First-principles data

bare Mo(110), reaction Mo(NtBu)2(NMe2)2 → C12H29MoN4* + H* (by C-H scission; Mo(NtBu)2(NMe2)2 = bis(tert-butylimido)bis(dimethylamido)molybdenum), 1.54 nm² cell by r²SCAN+rVV10 (remark: not checked against measurements) → energy of the adsorbed products relative to the separated reactants, with surface annealing -6.25 eV
the reaction Ru(CH2CHCH2)(cod)* → Ru(CH2CHCH2)* + cod* on Ru(0001), cod: 1,5-cyclooctadiene by optB88-vdW//rev-vdW-DF2 (remark: this method puts whole depositions too far uphill) → ΔE_r (each adsorbed species calculated separately) -0.23 eV